Calculated properties

A freestanding (001) thin film (t = 2.98 nm) of TiSi2 (titanium disilicide) [Fddd, orthorhombic] (with a the shortest axis and c the longest, 14 atomic layers, with 5.1 N atoms/nm² adsorbed in an ordered layer on the top face, 300 K, current along [100]) was studied in PBEsol on rescaled r2SCAN geometries (remark: not checked against measurements; functionals differ widely on its moments), where its ballistic conductance per width equals 20.8 G₀/nm, its ballistic conductance per cross-sectional area equals 0.542 ×10¹⁵ S/m², its ratio to the bulk's ballistic conductance per area equals 0.806, its ratio to the bulk's conductivity (at the same constant relaxation time) equals 0.606 and its ratio to the clean film's ballistic conductance (along the same crystal direction) equals 0.992.
A freestanding (0001) thin film (t = 0.98 nm) of Ta2N (ditantalum nitride) [P-3m1, trigonal] (6 atomic layers, both faces Ta-terminated and cut 1.26 Å above the next N layer, 300 K, current along [1-100]) was studied in PBEsol + non-self-consistent spin-orbit coupling on rescaled r2SCAN geometries (remark: not checked against measurements), where its ballistic conductance per width equals 7.82 G₀/nm, its ballistic conductance per cross-sectional area equals 0.621 ×10¹⁵ S/m², its ratio to the bulk's ballistic conductance per area equals 0.942 and its ratio to the bulk's conductivity (at the same constant relaxation time) equals 0.729.
A free-standing 0.7 nm thick (100) film of Ru2Si [Pnma] (16 atomic layers, both faces Ru-terminated and cut 0.18 Å above the next Si layer, 300 K, current along [010]) was studied in PBEsol + non-self-consistent spin-orbit coupling on rescaled r2SCAN geometries (remark: not checked against measurements; functionals differ widely on its moments), where its ballistic conductance per width (Fermi level shifted by -0.2 eV) equals 7.28 G₀/nm, its ballistic conductance per width (Fermi level shifted by -0.1 eV) equals 6.76 G₀/nm, its ballistic conductance per width (Fermi level shifted by +0.1 eV) equals 6.95 G₀/nm and its ballistic conductance per width (Fermi level shifted by +0.2 eV) equals 5.66 G₀/nm.
A freestanding (100) thin film (t = 1.22 nm) of PtAl [P213, cubic] (10 atomic layers, both faces Al/Pt-terminated and cut 0.92 Å above the next Al/Pt layer, with 4.2 H atoms/nm² adsorbed in an ordered layer on the top face, 300 K, current along the more conductive in-plane <100> axis) was studied in PBEsol + non-self-consistent spin-orbit coupling on rescaled r2SCAN geometries (remark: not checked against measurements), where its ballistic conductance per width equals 4.57 G₀/nm, its ballistic conductance per cross-sectional area equals 0.291 ×10¹⁵ S/m², its ratio to the bulk's ballistic conductance per area equals 1.47, its ratio to the bulk's conductivity (at the same constant relaxation time) equals 1.43 and its ratio to the clean film's ballistic conductance (along the same crystal direction) equals 1.02.
A freestanding (10-11) thin film (t = 1.05 nm) of Re (rhenium) [P63/mmc, hexagonal] (10 atomic layers, both faces Re-terminated and cut 0.35 Å above the next layer, 300 K, current along [11-2-3]) was studied in RPBE on rescaled r2SCAN geometries (remark: not checked against measurements), where its ballistic conductance per width equals 8.79 G₀/nm, its ballistic conductance per cross-sectional area equals 0.641 ×10¹⁵ S/m², its ratio to the bulk's ballistic conductance per area equals 0.465 and its ratio to the bulk's conductivity (at the same constant relaxation time) equals 0.202.
A freestanding (100) thin film (t = 1.06 nm) of TiN (titanium nitride) [Fm-3m, cubic] (5 atomic layers, with 5.6 H atoms/nm² adsorbed in an ordered layer on the top face, 300 K, current along [001]) was studied in r2SCAN (remark: not checked against measurements; the adsorbed layer is unstable against desorbing as molecules), where its ballistic conductance per width equals 13.9 G₀/nm, its ballistic conductance per cross-sectional area equals 1.02 ×10¹⁵ S/m², its ratio to the bulk's ballistic conductance per area equals 0.905, its ratio to the bulk's conductivity (at the same constant relaxation time) equals 0.818 and its ratio to the clean film's ballistic conductance (along the same crystal direction) equals 0.864.
Within RPBE on rescaled r2SCAN geometries, a freestanding (111) thin film (t = 5.12 nm) of Ir (iridium) [Fm-3m, cubic] (23 atomic layers, 300 K, current along [10-1]) (remark: not checked against measurements) is found to have a ballistic conductance per width of 114 G₀/nm, a ballistic conductance per cross-sectional area of 1.71 ×10¹⁵ S/m², a ratio to the bulk's ballistic conductance per area of 0.858 and a ratio to the bulk's conductivity (at the same constant relaxation time) of 0.747.
Within r2SCAN, a free-standing 1.13 nm thick (10-10) film of VSi2 [P6222] (17 atomic layers, both faces Si-terminated and cut 0.64 Å above the next Si layer, 300 K, current along [0001]) (remark: not checked against measurements; magnetic here, unlike the bulk, perhaps spuriously; functionals differ widely on its moments) is found to have a ballistic conductance per width (Fermi level shifted by -0.2 eV) of 4.11 G₀/nm, a ballistic conductance per width (Fermi level shifted by -0.1 eV) of 3.47 G₀/nm, a ballistic conductance per width (Fermi level shifted by +0.1 eV) of 3.66 G₀/nm and a ballistic conductance per width (Fermi level shifted by +0.2 eV) of 4.37 G₀/nm.
Within PBEsol on rescaled r2SCAN geometries, a free-standing 1.08 nm thick (100) film of PtAl2 [Fm-3m] (7 atomic layers, both faces Al-terminated, 300 K, current along [011]) (remark: not checked against measurements) is found to have a ballistic conductance per width (Fermi level shifted by -0.2 eV) of 10.3 G₀/nm, a ballistic conductance per width (Fermi level shifted by -0.1 eV) of 10.4 G₀/nm, a ballistic conductance per width (Fermi level shifted by +0.1 eV) of 8.91 G₀/nm and a ballistic conductance per width (Fermi level shifted by +0.2 eV) of 9.64 G₀/nm.
A freestanding (100) thin film (t = 1.95 nm) of OsAl [Pm-3m, cubic] (13 atomic layers, both faces Al-terminated, 300 K, current along [011]) was studied in r2SCAN (remark: not checked against measurements), where its ballistic conductance per width equals 27.0 G₀/nm, its ballistic conductance per cross-sectional area equals 1.07 ×10¹⁵ S/m², its ratio to the bulk's ballistic conductance per area equals 0.792 and its ratio to the bulk's conductivity (at the same constant relaxation time) equals 0.726.
Within PBEsol on rescaled r2SCAN geometries, a freestanding (110) thin film (t = 1.21 nm) of Rh (rhodium) [Fm-3m, cubic] (9 atomic layers, with 9.8 N atoms/nm² adsorbed in an ordered layer on the top face, 300 K, current along [1-10]) (remark: not checked against measurements; functionals differ widely on its moments) is found to have a ballistic conductance per width (Fermi level shifted by -0.2 eV) of 25.1 G₀/nm, a ballistic conductance per width (Fermi level shifted by -0.1 eV) of 25.0 G₀/nm, a ballistic conductance per width (Fermi level shifted by +0.1 eV) of 22.2 G₀/nm and a ballistic conductance per width (Fermi level shifted by +0.2 eV) of 23.1 G₀/nm.
Within PBEsol + non-self-consistent spin-orbit coupling on rescaled r2SCAN geometries, a freestanding (010) thin film (t = 4.71 nm) of ZrSi2 (zirconium disilicide) [Cmcm, orthorhombic] (31 atomic layers, both faces Si-terminated and cut 2.14 Å above the next Zr layer, 300 K, current along [001]) (remark: not checked against measurements) is found to have a ballistic conductance per width of 22.2 G₀/nm, a ballistic conductance per cross-sectional area of 0.369 ×10¹⁵ S/m², a ratio to the bulk's ballistic conductance per area of 0.979 and a ratio to the bulk's conductivity (at the same constant relaxation time) of 0.856.
Within r2SCAN, a free-standing 1.32 nm thick (101) film of Pt2Si [I4/mmm] (12 atomic layers, both faces Pt-terminated and cut 0.82 Å above the next Si layer, 300 K, current along [1-1-1]) (remark: not checked against measurements) is found to have a ballistic conductance per width of 7.37 G₀/nm, a ballistic conductance per cross-sectional area of 0.434 ×10¹⁵ S/m², a ratio to the bulk's ballistic conductance per area of 0.540 and a ratio to the bulk's conductivity (at the same constant relaxation time) of 0.386.
A freestanding (0001) thin film (t = 1.08 nm) of Os (osmium) [P63/mmc, hexagonal] (5 atomic layers, with 7.7 O atoms/nm² adsorbed in an ordered layer on the top face, 300 K, current along [1-100]) was studied in PBEsol + non-self-consistent spin-orbit coupling on rescaled r2SCAN geometries (remark: not checked against measurements), where its ballistic conductance per width equals 16.2 G₀/nm, its ballistic conductance per cross-sectional area equals 1.17 ×10¹⁵ S/m², its ratio to the bulk's ballistic conductance per area equals 1.07, its ratio to the bulk's conductivity (at the same constant relaxation time) equals 0.736 and its ratio to the clean film's ballistic conductance (along the same crystal direction) equals 0.773.
Within PBEsol on rescaled r2SCAN geometries, a free-standing 5.08 nm thick (110) film of IrAl [Pm-3m] (24 atomic layers, 300 K, current along [001]) (remark: not checked against measurements) is found to have a ballistic conductance per width of 25.2 G₀/nm, a ballistic conductance per cross-sectional area of 0.384 ×10¹⁵ S/m², a ratio to the bulk's ballistic conductance per area of 1.12 and a ratio to the bulk's conductivity (at the same constant relaxation time) of 0.899.
Within r2SCAN, a freestanding (110) thin film (t = 0.47 nm) of TaC (tantalum carbide) [Fm-3m, cubic] (3 atomic layers, 300 K, current along [1-10]) (remark: not checked against measurements; magnetic here, unlike the bulk, perhaps spuriously) is found to have a ballistic conductance per width (Fermi level shifted by -0.2 eV) of 6.34 G₀/nm, a ballistic conductance per width (Fermi level shifted by -0.1 eV) of 6.16 G₀/nm, a ballistic conductance per width (Fermi level shifted by +0.1 eV) of 5.09 G₀/nm and a ballistic conductance per width (Fermi level shifted by +0.2 eV) of 5.09 G₀/nm.
A freestanding (0001) thin film (t = 0.71 nm) of WC (tungsten carbide) [P-6m2, hexagonal] (5 atomic layers, both faces W-terminated, with 6.8 F atoms/nm² adsorbed in an ordered layer on the top face, 300 K, current along [11-20]) was studied in RPBE on rescaled r2SCAN geometries (remark: not checked against measurements), where its ballistic conductance per width equals 5.25 G₀/nm, its ballistic conductance per cross-sectional area equals 0.570 ×10¹⁵ S/m², its ratio to the bulk's ballistic conductance per area equals 2.07, its ratio to the bulk's conductivity (at the same constant relaxation time) equals 1.44 and its ratio to the clean film's ballistic conductance (along the same crystal direction) equals 1.01.
Within r2SCAN, a free-standing 2.94 nm thick (110) film of MoSi2 [I4/mmm] (13 atomic layers, with 5.6 H atoms/nm² adsorbed in an ordered layer on the top face, 300 K, current along [1-10]) (remark: not checked against measurements) is found to have a ballistic conductance per width (Fermi level shifted by -0.2 eV) of 8.29 G₀/nm, a ballistic conductance per width (Fermi level shifted by -0.1 eV) of 7.60 G₀/nm, a ballistic conductance per width (Fermi level shifted by +0.1 eV) of 8.98 G₀/nm and a ballistic conductance per width (Fermi level shifted by +0.2 eV) of 8.68 G₀/nm.
Within PBEsol on rescaled r2SCAN geometries, a freestanding (111) thin film (t = 3.07 nm) of Al3Sc (scandium trialuminide) [Pm-3m, cubic] (13 atomic layers, with 3.5 F atoms/nm² adsorbed in an ordered layer on the top face, 300 K, current along [1-21]) (remark: not checked against measurements) is found to have a ballistic conductance per width (Fermi level shifted by -0.2 eV) of 14.8 G₀/nm, a ballistic conductance per width (Fermi level shifted by -0.1 eV) of 13.6 G₀/nm, a ballistic conductance per width (Fermi level shifted by +0.1 eV) of 14.2 G₀/nm and a ballistic conductance per width (Fermi level shifted by +0.2 eV) of 13.8 G₀/nm.
Within RPBE on rescaled r2SCAN geometries, a freestanding (100) thin film (t = 3.09 nm) of OsSi (osmium monosilicide) [Pm-3m, cubic] (21 atomic layers, both faces Si-terminated, 300 K, current along [010]) (remark: not checked against measurements; functionals differ widely on its moments) is found to have a ballistic conductance per width of 20.8 G₀/nm, a ballistic conductance per cross-sectional area of 0.516 ×10¹⁵ S/m², a ratio to the bulk's ballistic conductance per area of 1.13 and a ratio to the bulk's conductivity (at the same constant relaxation time) of 0.700.
Within PBEsol + non-self-consistent spin-orbit coupling on rescaled r2SCAN geometries, a freestanding (001) thin film (t = 2.85 nm) of TaP (tantalum phosphide) [I41md, tetragonal] (20 atomic layers, unlike faces with the top one Ta-terminated, 300 K, current along the less conductive in-plane <100> axis) (remark: not checked against measurements; functionals differ widely on its moments) is found to have a ballistic conductance per width (Fermi level shifted by -0.2 eV) of 12.6 G₀/nm, a ballistic conductance per width (Fermi level shifted by -0.1 eV) of 10.5 G₀/nm, a ballistic conductance per width (Fermi level shifted by +0.1 eV) of 7.31 G₀/nm and a ballistic conductance per width (Fermi level shifted by +0.2 eV) of 6.08 G₀/nm.
Within RPBE on rescaled r2SCAN geometries, a freestanding (10-10) thin film (t = 1.84 nm) of Cu2Al3 [P-3m1, trigonal] (16 atomic layers, both faces Al-terminated, 300 K, current along [1-210]) (remark: not checked against measurements) is found to have a ballistic conductance per width of 14.4 G₀/nm, a ballistic conductance per cross-sectional area of 0.594 ×10¹⁵ S/m², a ratio to the bulk's ballistic conductance per area of 0.976 and a ratio to the bulk's conductivity (at the same constant relaxation time) of 0.800.
A free-standing 1.42 nm thick (001) film of Os2Al3 [I4/mmm] (10 atomic layers, both faces Al-terminated and cut 1.26 Å above the next Os layer, 300 K, current along [110]) was studied in PBEsol on rescaled r2SCAN geometries (remark: not checked against measurements), where its ballistic conductance per width equals 9.48 G₀/nm, its ballistic conductance per cross-sectional area equals 0.519 ×10¹⁵ S/m², its ratio to the bulk's ballistic conductance per area equals 0.895 and its ratio to the bulk's conductivity (at the same constant relaxation time) equals 1.09.
Within r2SCAN, a freestanding (112) thin film (t = 1.09 nm) of NbP (niobium phosphide) [I41md, tetragonal] (10 atomic layers, unlike faces with the top one Nb-terminated, with 3.4 F atoms/nm² adsorbed in an ordered layer on the top face, 300 K, current along [11-1]) (remark: not checked against measurements; magnetic here, unlike the bulk, perhaps spuriously; functionals differ widely on its moments) is found to have a ballistic conductance per width of 1.91 G₀/nm, a ballistic conductance per cross-sectional area of 0.135 ×10¹⁵ S/m², a ratio to the bulk's ballistic conductance per area of 3.83, a ratio to the bulk's conductivity (at the same constant relaxation time) of 2.12, a share of the ballistic conductance in the majority spin channel of 61 % and a ratio to the clean film's ballistic conductance (along the same crystal direction) of 0.641.
Within PBEsol on rescaled r2SCAN geometries, a freestanding (111) thin film (t = 0.64 nm) of TaN (tantalum nitride) [Fm-3m, cubic] (5 atomic layers, both faces Ta-terminated, 300 K, current along [10-1]) (remark: not checked against measurements) is found to have a ballistic conductance per width of 6.25 G₀/nm, a ballistic conductance per cross-sectional area of 0.766 ×10¹⁵ S/m², a ratio to the bulk's ballistic conductance per area of 0.460 and a ratio to the bulk's conductivity (at the same constant relaxation time) of 0.203.
Within PBEsol, a freestanding (110) thin film (t = 0.49 nm) of Ni (nickel) [Fm-3m, cubic] (4 atomic layers, 300 K, current along [001]) (remark: not checked against measurements) is found to have a ballistic conductance per width of 8.93 G₀/nm, a ballistic conductance per cross-sectional area of 1.41 ×10¹⁵ S/m², a ratio to the bulk's ballistic conductance per area of 0.729, a ratio to the bulk's conductivity (at the same constant relaxation time) of 0.699 and a share of the ballistic conductance in the majority spin channel of 34 %.
Within PBEsol + non-self-consistent spin-orbit coupling on rescaled r2SCAN geometries, a freestanding (11-20) thin film (t = 0.42 nm) of Pd2Al3 [P-3m1, trigonal] (2 atomic layers, 300 K, current along [1-100]) (remark: not checked against measurements) is found to have a ballistic conductance per width (Fermi level shifted by -0.2 eV) of 4.97 G₀/nm, a ballistic conductance per width (Fermi level shifted by -0.1 eV) of 5.43 G₀/nm, a ballistic conductance per width (Fermi level shifted by +0.1 eV) of 4.57 G₀/nm and a ballistic conductance per width (Fermi level shifted by +0.2 eV) of 4.03 G₀/nm.
Within PBEsol on rescaled r2SCAN geometries, a freestanding (101) thin film (t = 2.96 nm) of Al3Hf [I4/mmm, tetragonal] (D022 structure, 33 atomic layers, both faces Al-terminated and cut 0.90 Å above the next Al layer, 300 K, current along [1-1-1]) (remark: not checked against measurements; partly reconstructed from the ideal cut) is found to have a ballistic conductance per width (Fermi level shifted by -0.2 eV) of 17.5 G₀/nm, a ballistic conductance per width (Fermi level shifted by -0.1 eV) of 16.4 G₀/nm, a ballistic conductance per width (Fermi level shifted by +0.1 eV) of 13.6 G₀/nm and a ballistic conductance per width (Fermi level shifted by +0.2 eV) of 12.1 G₀/nm.
A freestanding (111) thin film (t = 0.46 nm) of W (tungsten) [Im-3m, cubic] (5 atomic layers, 300 K, current along [1-21]) was studied in r2SCAN (remark: not checked against measurements; very sensitive to the Fermi level), where its ballistic conductance per width (Fermi level shifted by +0.2 eV) equals 2.30 G₀/nm.
Within PBEsol on rescaled r2SCAN geometries, a freestanding (010) thin film (t = 0.67 nm) of NiSi (nickel monosilicide) [Pnma, orthorhombic] (4 atomic layers, with 3.5 Cl atoms/nm² adsorbed in an ordered layer on the top face, 300 K, current along [100]) (remark: not checked against measurements) is found to have a ballistic conductance per width of 4.31 G₀/nm, a ballistic conductance per cross-sectional area of 0.501 ×10¹⁵ S/m², a ratio to the bulk's ballistic conductance per area of 0.767, a ratio to the bulk's conductivity (at the same constant relaxation time) of 0.477 and a ratio to the clean film's ballistic conductance (along the same crystal direction) of 0.728.
Within r2SCAN, a freestanding (100) thin film (t = 0.5 nm) of AuAl2 (purple plague) [Fm-3m, cubic] (3 atomic layers, both faces Al-terminated, 300 K, current along [011]) (remark: not checked against measurements) is found to have a ballistic conductance per width of 7.32 G₀/nm, a ballistic conductance per cross-sectional area of 1.13 ×10¹⁵ S/m², a ratio to the bulk's ballistic conductance per area of 1.59 and a ratio to the bulk's conductivity (at the same constant relaxation time) of 1.31.
A freestanding (0001) thin film (t = 0.39 nm) of Al3Ir [P63/mmc, hexagonal] (3 atomic layers, both faces Al-terminated and cut 1.32 Å above the next Al/Ir layer, 300 K, current along [11-20]) was studied in RPBE on rescaled r2SCAN geometries (remark: not checked against measurements; very sensitive to the Fermi level; run without spin, though it may be magnetic), where its ballistic conductance per width equals 3.62 G₀/nm, its ballistic conductance per cross-sectional area equals 0.716 ×10¹⁵ S/m², its ratio to the bulk's ballistic conductance per area equals 2.77 and its ratio to the bulk's conductivity (at the same constant relaxation time) equals 1.35.